DFT results

crystal	symmetry	case	method	remark	result
α-cristobalite SiO2(101) surface with 2.4 OSi(CH3)3 and 2.4 OH groups per nm²	-	N atom (in a molecule with no bond to the surface; bonded to 2 C and Hf; one of 4 alike) of intact adsorbed Hf(NEt2)4, adsorbed at an areal density of 0.61/nm²	r²SCAN ΔSCF on r²SCAN+rVV10 geometries	not checked against measurements; one of several forms of this termination	core-level N 1s binding-energy shift (relative to N bonded to 2 C and Hf in gaseous Hf(NEt2)4) -0.74 eV; initial-state part of the N 1s shift (relative to N bonded to 2 C and Hf in gaseous Hf(NEt2)4) -0.13 eV; final-state (screening) part of the N 1s shift (relative to N bonded to 2 C and Hf in gaseous Hf(NEt2)4) -0.61 eV
hydroxyl-covered monoclinic HfO2(-111) with OH densities of 2.3 nm⁻² (terminal) and 2.3 nm⁻² (bridging)	-	N atom (in C12H30N4W; bonded to 2 C and W, and to Hf of the surface; N-C 1.47 to 1.48 Å, N-W 2.17 Å, N-surface Hf 2.47 Å) of reacted W(NtBu)2(NMe2)2 (turned into C12H31N4OW (with OH from the slab, on Hf and O)), adsorbed at an areal density of 0.57/nm²	r²SCAN ΔSCF on r²SCAN+rVV10 geometries	not checked against measurements; other products may be lower	core-level N 1s binding-energy shift (relative to N bonded to 2 C and W in gaseous W(NtBu)2(NMe2)2) -0.34 eV; initial-state part of the N 1s shift (relative to N bonded to 2 C and W in gaseous W(NtBu)2(NMe2)2) 0.69 eV; final-state (screening) part of the N 1s shift (relative to N bonded to 2 C and W in gaseous W(NtBu)2(NMe2)2) -1.03 eV
wurtzite AlN	#186	N vacancy defect neighboring an Y-for-Al substitution, charge +1, atom: N with 3 Al at 1.87 Å and 1 Y at 2.19 Å, 2.2 Å from the defect	HSE06 ΔSCF on r²SCAN geometries	such values missed their lab check	core-level N 1s binding-energy shift (relative to the perfect crystal) 0.04 eV
amorphous InGaZnO4 with a surface OH density of 6.9 nm⁻²	-	N atom (in C2H7NSi; bonded to 2 C and Si; accepting an H bond from O) of the adsorbed product of the step O-H* + O-SiH(NMe2)2* → (O)2SiH(NMe2)* + HNMe2 (earlier: SiH(NMe2)3 binds at O-H and loses NMe2 as HNMe2), adsorbed at an areal density of 0.86/nm²	HSE06 ΔSCF on r²SCAN+rVV10 geometries	not checked against measurements; one small patch, and a learned potential made the glass; the surface is metastable, as it has a lower form; the product may have lower forms	core-level N 1s binding-energy shift (relative to N bonded to 2 C and Si in gaseous SiH(NMe2)3) -0.64 eV
Si3N4 on the polar faces of GaN	-	N atom (bonded to 2 Si at 1.65 to 1.66 Å with an angle of 142°; 3.3 Å from the defect's centre; 2.1 Å into the amorphous Si3N4 from the interface at the N face (000-1) of GaN) at an N vacancy (charge +1; 5.3 Å into the amorphous Si3N4 from the interface at the N face (000-1) of GaN) in a stack	PBEsol ΔSCF on HSE06 geometries	atoms' shifts narrowly missed their lab check; one small model of the interface; includes a wider rearrangement of the stack; atoms move off their sites; a bond of the stack has broken; includes this model's interface dipole	core-level N 1s binding-energy shift (relative to the mean line inside the GaN without the defect) -1.46 eV; initial-state part of the N 1s shift (relative to the mean line inside the GaN without the defect) -2.07 eV; final-state (screening) part of the N 1s shift (relative to the mean line inside the GaN without the defect) 0.61 eV
bare m-ZrO2(-111) surface	-	N atom (bonded to 2 C and Si, and to Zr of the surface; one of 2 alike) of intact adsorbed SiH(NMe2)3, adsorbed at an areal density of 0.75/nm²	HSE06 ΔSCF on r²SCAN+rVV10 geometries	not checked against measurements	core-level N 1s binding-energy shift (relative to N bonded to 2 C and Si in gaseous SiH(NMe2)3) -0.80 eV